| Compound | Space group | System | Method | Remark | Calculated smallest direct gap [eV] | expt. |
|---|---|---|---|---|---|---|
| wurtzite zinc(II) sulfide | P63mc | - | HSE06 | - | 3.350 | band gap = 3.91 eV (2H, 2 K, gap at Gamma) |
| Ga4N3P | P-43m | - | MVS | - | 0.296 | - |
| LuAlCO | P63mc | on the lattice of ScAlCO | vdW-DF2 | - | 2.378 | - |
| AlAs2B4P3 | R3m | under 6 GPa | revTPSS | doubtful: the gap is so narrow that the bands may be crossed or inverted | 1.544 | - |
| CdF6MgRb2 | Fm-3m | biaxial ε∥ = +2.25%, (001) plane | vdW-DF-C09 | - | 4.992 | - |
| CdCN2 | R-3m | - | r2SCAN+D3(BJ) | - | 2.827 | - |
| CuPF6 | Fm-3m | - | LDA | - | 0.716 | - |
| CdI6Sr2 | P-31m | under 3 GPa | HSE06+D3 | - | 3.092 | - |